r2SCAN+D3(BJ)-ATM predicts that Oᵢ[0] in Cu₂AsO₄ (space group I4₁/amd) (calculated in a cell of 28 atoms) has a density of states within about 0.4 eV of the Fermi level of 0.217 states/eV per atom, a spin polarisation near the Fermi level of -99.41 %, a net spin moment of the cell of 6 μB and a largest spin moment on one atom of 0.591 μB.
r2SCAN meta-GGA predicts that Ga_Co in L21 MnCo₂Sn (with 25% gallium) has a density of states within about 0.4 eV of the Fermi level of 0.314 states/eV per atom, a spin polarisation near the Fermi level of -3.46 %, a net spin moment of the cell of 11.36 μB and a largest spin moment on one atom of 3.696 μB.
HSE06 hybrid DFT predicts that Ag_Ru in Ti₃MoRu₂ (space group P4/mmm) (sublattice concentration 1/8) has a density of states within about 0.4 eV of the Fermi level of 0.514 states/eV per atom.
HSE06 hybrid DFT gives Cu_Pt (3-fold site) in Pt₂S₃ (space group R-3m) (sublattice concentration 1/12) a density of states within about 0.4 eV of the Fermi level of 0.182 states/eV per atom.
SOGGA predicts that BaAuIn2Si (space group I4mm) has a density of states within about 0.4 eV of the Fermi level of 0.372 states/eV per atom.
DFT (PBEsol) predicts that Zn_Ni (site 2 of 5) in VNi₁₂Ga₃ (space group P4/mmm) (with 4.17% zinc) (remark: doubtful) has a density of states within about 0.4 eV of the Fermi level of 0.816 states/eV per atom, a net spin moment of the cell of 0.000 μB and a largest spin moment on one atom of 0.000 μB.
r2SCAN meta-GGA predicts that VPd₆Sb (space group P4/mmm) has a density of states within about 0.4 eV of the Fermi level of 0.669 states/eV per atom, a spin polarisation near the Fermi level of 44.03 % and a largest spin moment on one atom of 1.904 μB.
TM gives Cr_Ir[0] in CrIrAl₂ (space group Fm-3m) (calculated in a cell of 32 atoms) a density of states within about 0.4 eV of the Fermi level of 0.321 states/eV per atom, a spin polarisation near the Fermi level of -36.57 %, a net spin moment of the cell of 24.97 μB and a largest spin moment on one atom of 2.916 μB.
r2SCAN meta-GGA predicts that a neutral Hf vacancy (14-fold site) in Hf6MnAs2 (space group P31m) (27-atom cell) has a density of states within about 0.4 eV of the Fermi level of 0.658 states/eV per atom, a spin polarisation near the Fermi level of -3.18 %, a net spin moment of the cell of 5.795 μB and a largest spin moment on one atom of 2.623 μB.
DFT (PBEsol) gives Sn5Ge8Si (space group Cm) a density of states within about 0.4 eV of the Fermi level of 0.094 states/eV per atom.
DFT (PBEsol) predicts that S_Se (site 1 of 3) in Sc₆SbSe₅ (space group C2/m) (sublattice concentration 1/20) has a density of states within about 0.4 eV of the Fermi level of 0.534 states/eV per atom.
DFT (PBEsol) predicts that Hf_Y in Y₂Ru₃Co (space group R-3m) (with 12.5% hafnium) has a density of states within about 0.4 eV of the Fermi level of 1.108 states/eV per atom, a spin polarisation near the Fermi level of -14.23 %, a net spin moment of the cell of 1.73 μB and a largest spin moment on one atom of 0.738 μB.
DFT (PBEsol) gives a neutral Mn vacancy in La2MnIr3 (space group R-3m) (24-atom cell) a density of states within about 0.4 eV of the Fermi level of 0.691 states/eV per atom, a spin polarisation near the Fermi level of -4.69 %, a net spin moment of the cell of 8.245 μB and a largest spin moment on one atom of 2.813 μB.
DFT-LDA gives Mg₇Sn (space group I4/mmm) a density of states within about 0.4 eV of the Fermi level of 0.394 states/eV per atom.
DFT (PBEsol) predicts that Gd2Zn6Ge3 (space group P-62m) has a density of states within about 0.4 eV of the Fermi level of 0.504 states/eV per atom, a spin polarisation near the Fermi level of -63.85 % and a largest spin moment on one atom of 6.771 μB.
r2SCAN meta-GGA predicts that Ir₃Zn₂Ga (space group Cmmm) has a density of states within about 0.4 eV of the Fermi level of 0.411 states/eV per atom.